1. I4/mmm La2O2Te(102) on Cmc21 Cs2S3(010), fit 2: r2SCAN+rVV10 with HSE06 band edges valence band offset E_v(film) − E_v(substrate) 1.15 eV, conduction band offset E_c(film) − E_c(substrate) 1.35 eV
2. Pna21 MgGeN2(010) on F-43m ZnS(100): r2SCAN+rVV10 with HSE06 band edges valence band offset E_v(film) − E_v(substrate) -0.389 eV, conduction band offset E_c(film) − E_c(substrate) 0.373 eV
3. tetragonal Li₂CN₂(101)/cubic GaAs(110): r2SCAN+rVV10 with HSE06 band edges valence band offset E_v(film) − E_v(substrate) -1.18 eV, conduction band offset E_c(film) − E_c(substrate) 2.44 eV
4. trigonal La₂O₃(0001)/hexagonal MoSe₂(0001): r2SCAN+rVV10 with HSE06 band edges valence band offset E_v(film) − E_v(substrate) -1.32 eV, conduction band offset E_c(film) − E_c(substrate) 2.55 eV
5. Pnma Ca2GeO4(101) on C2/c Y2GeO5(10-1): r2SCAN+rVV10 with HSE06 band edges valence band offset E_v(film) − E_v(substrate) -0.719 eV, conduction band offset E_c(film) − E_c(substrate) -1.13 eV
6. P-4m2 AlInP2(001) [zincblende (100)] on Amm2 BaTiO3(100), fit 3: r2SCAN+rVV10 with HSE06 band edges valence band offset E_v(film) − E_v(substrate) 1.99 eV, conduction band offset E_c(film) − E_c(substrate) 0.665 eV
7. cubic BeSe(110)/cubic K₃AuO(110): r2SCAN+rVV10 with HSE06 band edges valence band offset E_v(film) − E_v(substrate) -2.46 eV, conduction band offset E_c(film) − E_c(substrate) -0.531 eV
8. Ibam SiS2(100) on F-43m AgI(111)B: r2SCAN+rVV10 with HSE06 band edges valence band offset E_v(film) − E_v(substrate) -1.28 eV, conduction band offset E_c(film) − E_c(substrate) 0.323 eV